Calculated properties

Crystal & Space group & Case & Theory & Cell volume per atom [A^3/atom] \\
\hline
AgCo7O8 & R-3m & +1.5% uniaxial strain along [0001] & DFT (PBE) & 9.8 \\